r²SCAN+rVV10 run on CH2F2 adsorbed on bare monoclinic HfO2(-111), coverage 0.76 per nm², intact finished: shortest adsorbate–surface F–Hf distance = 2.47 Å, largest adsorption-induced change in C-F bond length = 0.027 Å, largest adsorption-induced change in C-H bond length = -0.005 Å